Compound, System, Method, "q_F from Bader charge analysis, averaged over added F with 1 Si in the first coordination shell [e]", Average F–Si bond length of added F bonded to 1 Si [Å]
NH2/NH-terminated β-Si3N4(10-10) (4.5/4.5 per nm²) after swapping 4.5 NH2 per nm² for F, 1.32 nm² surface cell, r2SCAN+rVV10, -0.87, 1.587